[DFT (r2SCAN)] Hg2Sn2Bi3As in C2 (remark: doubtful: the cell and its end members may not have kept one structure): mixing energy relative to HgSnAs2 and HgSnBi2 in the I-42d structure = -1.124 meV atom⁻¹
[hybrid DFT (HSE06)] BiSn2Hg2As3 in C2, no. 5 (remark: doubtful: it includes the strain energy of another functional's geometry): mixing energy relative to HgSnAs2 and HgSnBi2 in the I-42d structure = 21.14 meV atom⁻¹
[hybrid DFT (HSE06)] BiSnHgAs in I212121, no. 24 (remark: doubtful: it includes the strain energy of another functional's geometry): mixing energy relative to HgSnAs2 and HgSnBi2 in the I-42d structure = 34.68 meV atom⁻¹